DFT results

DFT-HSE06 gives a neutral vacancy on the Nb sublattice (V_Nb) (site 1 of 3) in orthorhombic Nb₃TaZr₄N₈ (Amm2) (32-atom supercell) an electronic DOS in a window of about ±0.4 eV centered on the Fermi energy of 0.306 states/eV per atom. DFT-HSE06 predicts that a neutral B interstitial in Ta6WC7 (P-1) (42-atom cell) has an electronic DOS in a window of about ±0.4 eV centered on the Fermi energy of 0.265 states/eV per atom. GAM predicts that a neutral Sc vacancy in Sc3MnAl3Si2 (P31m) (27-atom cell) (remark: not the ground state) has an electronic DOS in a window of about ±0.4 eV centered on the Fermi energy of 0.552 states/eV per atom, a spin polarization around the Fermi energy of -32.02 % and a largest on-site spin moment of 3.413 μ_B. DFT-PBEsol predicts that a neutral Sr vacancy in Sr2CaPt6PdB2 (P-1) (36-atom cell) has an electronic DOS in a window of about ±0.4 eV centered on the Fermi energy of 0.302 states/eV per atom.